dhcp Co (space group P63/mmc); r²SCAN; states at the Fermi level 0.63 per eV per atom
SnPdY (space group Pnma); r²SCAN; states at the Fermi level 0.43 per eV per atom
Zn₄CoHf₅ (space group P4/mmm); r²SCAN; states at the Fermi level 0.62 per eV per atom
Ga₅Au₇Y (space group Imm2); r²SCAN; states at the Fermi level 0.21 per eV per atom
Nb4ZnC2Sb (space group P-6m2); r²SCAN; states at the Fermi level 0.42 per eV per atom
Pt₁₂Co₅Fe (space group Cmmm); r²SCAN; states at the Fermi level 0.53 per eV per atom
GaNiLa (space group Pnma); r²SCAN; states at the Fermi level 0.62 per eV per atom
InPt₂Sr (space group Pmma); r²SCAN; states at the Fermi level 0.46 per eV per atom
Al₃Au₂IrZrHf₂ (space group Amm2); r²SCAN; states at the Fermi level 0.43 per eV per atom
Zn₆Cu₅Ir (space group Cmmm); r²SCAN; states at the Fermi level 0.32 per eV per atom
Ir₅Ru₂Ni₂ (space group P-1); r²SCAN; states at the Fermi level 1.05 per eV per atom
Mn₄LaSe₈ (space group R-3m); r²SCAN+rVV10; states at the Fermi level 0.52 per eV per atom
AuAg₃Ba₄ (space group Pm); r²SCAN; states at the Fermi level 0.64 per eV per atom
Ca3PdGe3 (space group Cmcm); r²SCAN; states at the Fermi level 0.34 per eV per atom
In₃Cu₂Mg₄ (space group C2/m); r²SCAN; states at the Fermi level 0.30 per eV per atom
CrMg₂H₆ (space group Fm-3m); r²SCAN; states at the Fermi level 0.18 per eV per atom
RuCoMgGe (space group F-43m); r²SCAN; states at the Fermi level 0.28 per eV per atom
Pd₈SiBi₂ (space group C2/m); r²SCAN; states at the Fermi level 0.37 per eV per atom
ZrTa2W (space group P4/mmm); r²SCAN; states at the Fermi level 1.34 per eV per atom
Co₃Sc₂Ge₄ (space group Cmce); r²SCAN; states at the Fermi level 0.41 per eV per atom
Al₆Ru (space group Cmcm); r²SCAN; states at the Fermi level 0.26 per eV per atom
TiFe3Ni12 (space group P4/mmm); r²SCAN; states at the Fermi level 0.59 per eV per atom
CsCu2MoBr8 (space group C2/m); r²SCAN+U+rVV10; states at the Fermi level 0.25 per eV per atom
Bi₃PdCa (space group Amm2); r²SCAN+rVV10; states at the Fermi level 0.41 per eV per atom
Al₄In₃ZnBa₂ (space group P-4m2); r²SCAN; states at the Fermi level 0.27 per eV per atom
Cu₂BaGe₂ (space group I4/mmm); r²SCAN; states at the Fermi level 0.37 per eV per atom
RuNi₂ScC (space group P4/mmm); r²SCAN; states at the Fermi level 0.45 per eV per atom
Y₄As₂PSe (space group P2/m); r²SCAN; states at the Fermi level 0.20 per eV per atom
Sn₂Ge₄Te₇ (space group R-3m); r²SCAN+rVV10; states at the Fermi level 0.40 per eV per atom
SnIn₄Sr (space group P6/mmm); r²SCAN; states at the Fermi level 0.38 per eV per atom
Zn₉Sc₂La (space group R-3m); r²SCAN; states at the Fermi level 0.62 per eV per atom
RuNiBaP₂ (space group I-4m2); r²SCAN; states at the Fermi level 0.62 per eV per atom